formula & space group & case & functional & energy of substitution [eV] \\
\hline
GeSnO$_4$ & Cmmm & vanadium-for-Ge substitution, 1 in 4 & r2SCAN+D3(BJ)-ATM & -2.5 \\